Computed values

YMoN₃ in C2/c, #15, (2 2 1̄) facet | r2SCAN meta-GGA | γ_surf 1.31 J m-2
Ag₂HgSiSe₂S₂ in C2, #5, (0 0 1) facet | r2SCAN meta-GGA | γ_surf 0.29 J m-2
NaZnPO₄ in P2₁/c, #14, (0 1 0) facet | r²SCAN+rVV10 | γ_surf 0.62 J m-2
Li₂MgF₄ in P4₁22, #91, (0 0 1) facet | r2SCAN meta-GGA | γ_surf 0.66 J m-2
Pb₂₃SnO₂₄ in Amm2, #38, (0 0 1) facet | r²SCAN+rVV10 | γ_surf 0.20 J m-2
NbW in Cmmm, #65, (1 1 1) facet | r²SCAN+rVV10 | γ_surf 3.17 J m-2
Ti₄InN in Cmcm, #63, (1 0 0) facet | r2SCAN meta-GGA | γ_surf 1.64 J m-2
Pb15FeS48 in Cm, (100) surface | r²SCAN+rVV10 | γ_surf 0.26 J m-2